DFT-HSE06 run on hexagonal hafnium rhenium silicide (HfReSi) (P-62m, No. 189) (remark: doubtful: it includes the strain energy of another functional's geometry) finished: formation energy = -0.90 eV per atom